Simulation summary

PBEsol run on ordered Zr0.5Ti0.5N (I41/amd, No. 141), (001) surface plane, 6.6 Å film finished: workfunction = 2.58 eV
HSE06 run on Ca6Pd2Ge (P-62m, No. 189), (10-10) surface plane, 13.4 Å film finished: workfunction = 2.81 eV
r2SCAN+D3(BJ)-ATM run on SrMgPd4Sn2 (R-3m, No. 166), (11-20) surface plane, 6.8 Å film finished: workfunction = 3.92 eV
PBEsol run on MnFeGe (Pmmn, No. 59), (010) surface plane, 5.7 Å film finished: workfunction = 4.51 eV
HISS run on V11Fe (Immm), (001) surface, 12.4 Å film finished: workfunction = 5.04 eV
HISS run on CoPdNi2 (I-4m2, No. 119), (100) surface plane, 7.1 Å film (remark: doubtful) finished: workfunction = 4.39 eV
PBEsol run on Au2Cu2SnBi (I4mm), (100) surface, 8.4 Å film finished: workfunction = 4.46 eV
PBEsol run on ordered YPt2In0.5Ga0.5 (P-3m1, No. 164), (10-10) surface plane, 11.5 Å film finished: workfunction = 3.80 eV